Simulation summary

Sc3S4 [C2/m, monoclinic], (010)-plane biaxial strain: -1.5% by PET-OMat-S (machine-learned potential) -> E_strained − E_unstrained 4.212 meV per atom, average in-plane stress (σ_xx + σ_yy)/2 (tensile > 0) -2.275 GPa
CrFe5Al2 [I4/mmm, tetragonal] by rVV10 -> magnetic moment per atom 0.50 Bohr magnetons per atom